Calculated properties

## PdGeTe₃ (space group C2/m)
r²SCAN+rVV10 results
energy above the convex hull: 82 meV atom⁻¹
E_coh per atom: 3.36 eV atom⁻¹
crystal density: 6.18 g/cm^3
DFT+SOC formation energy: -0.149 eV atom⁻¹

## Ti3Cu4 (space group I4/mmm), (101) surface, ending in half a plane of Ti over Cu and Ti
r2SCAN results
scalar surface stress ½ Tr f (positive if tensile): 2.0 N/m

## CoNbP (210) (space group Pnma), top layer P, then Nb
r2SCAN results
sphere-integrated magnetisation of the outermost cobalt atoms: 1.10 μB

## Y2Al3Si2 (space group C2/m), (11-2) surface, ending in Si over Y2Al3
r2SCAN results
specific surface energy: 1.10 J m⁻²

## C15 Al₂Lu (111), top layer a half-occupied layer of Lu, then Al and, on the other side, top layer a half-occupied layer of Lu, then 3 Al
r2SCAN results
surface energy averaged over both terminations: 1.58 J m⁻²
azimuthally averaged mean surface stress (tensile > 0): 1.6 N/m

## C₂₄H₂₂Na₂O₁₂P₄ (010) (space group P1̄), top layer O, then H, H, C (out of CO) and O, from the bulk band edges
HSE06 results
ionization potential (IP): 7.11 eV

## CrO(PO4) (space group P4/n)
r²SCAN+U+rVV10 results
atomic volume: 10.9 Å3/atom

## 4H-SiC (space group P63mc), B on Si's site next to Be on Si's site
r2SCAN results
charge-state transition level (0/-1) referenced to the VBM: 0.09 eV
charge-state transition level (-1/-2) referenced to the VBM: 0.85 eV
charge-state transition level (-2/-3) referenced to the VBM: 1.68 eV

## nickel(II) selenite (space group Pnma)
r²SCAN+U results
net magnetic moment μ: 0.00 Bohr magnetons per atom

## magnesium selenide (101̄4) (space group R3m), top layer Se, then Mg, from the bulk band edges
r²SCAN+rVV10 results
ionization potential (IP): 6.25 eV

## Ba2Mg0.75Zn0.25TeO6 (space group Fm-3m), random alloy
HSE06 results
theoretical electronic band gap E_g with SOC included: 3.54 eV
theoretical band gap bowing parameter: 0.42 eV

## HgBa₂ (space group I4/mmm)
r²SCAN+rVV10 results
formation energy: -0.44 eV atom⁻¹

## IrCuZn2 (space group P4/mmm), (100) surface, ending in half a plane of CuZn over IrZn
r2SCAN results
vertical relaxation of surface copper (negative towards the centre of the slab): -0.23 angstrom
vertical relaxation of surface zinc (negative towards the centre of the slab): -0.10 angstrom

## Nb₃TiN₄ (211) (space group Pm3̄m), top layer a half-occupied layer of Nb₂N₂, then TiNbN₂
r2SCAN results
scalar surface stress ½ Tr f (positive if tensile): 0.1 N/m

## ZnCd₂Te₂Se (100) (space group Cmc2₁), top layer CdTe, then ZnSe
r²SCAN+rVV10 results
specific surface energy: 0.37 J m⁻²

## monoclinic zirconium(IV) oxide, scandium–yttrium complex (ScZr–YZr)
HSE06 results
pairing energy for Sc_Zr[-1] + Y_Zr[-1] ⇌ (Sc_Zr–Y_Zr)[-2] (> 0 is attractive): -0.14 eV